{"compound": "KNa2Au3Te3", "space_group": "R-3c", "method": "r²SCAN", "energy of formation [eV per atom]": -0.6}
{"compound": "cesium chromium iodide (CsCrI3)", "space_group": "Pbcn, No. 60", "method": "r2SCAN+rVV10", "energy of formation [eV per atom]": -1.1}
{"compound": "Li9Sn2Si", "space_group": "P3m1", "method": "r²SCAN", "energy of formation [eV per atom]": -0.4}
{"compound": "(ClO2F)2(Cl2)(ClF3)2", "space_group": "P-1, No. 2", "method": "r²SCAN", "energy of formation [eV per atom]": -0.4}
{"compound": "sodium tungsten oxide (Na2W4O13)", "space_group": "P-1, No. 2", "method": "r2SCAN+rVV10", "energy of formation [eV per atom]": -2.3, "observed": "formation enthalpy -4146 kJ/mol"}
{"compound": "LaSc2UO6", "space_group": "Pmc21", "method": "r2SCAN+U", "energy of formation [eV per atom]": -3.8}
{"compound": "lithium strontium titanium oxide (Li2SrTiO4)", "space_group": "P6_3cm, No. 185", "method": "HSE06", "energy of formation [eV per atom]": -2.8}
{"compound": "intermetallic Mg5Pt2Sn", "space_group": "R-3m, No. 166", "method": "r²SCAN", "energy of formation [eV per atom]": -0.5}
{"compound": "KNa2Sb", "space_group": "Fm-3m", "method": "PBE", "energy of formation [eV per atom]": -0.4}
{"compound": "LuCuOSe", "space_group": "P4/nmm", "method": "r2SCAN+rVV10", "energy of formation [eV per atom]": -2.2}
{"compound": "BiMgO2Br", "space_group": "P21/m", "method": "r²SCAN", "energy of formation [eV per atom]": -1.9}
{"compound": "NiAs-type RhBi", "method": "r²SCAN", "energy of formation [eV per atom]": -0.2}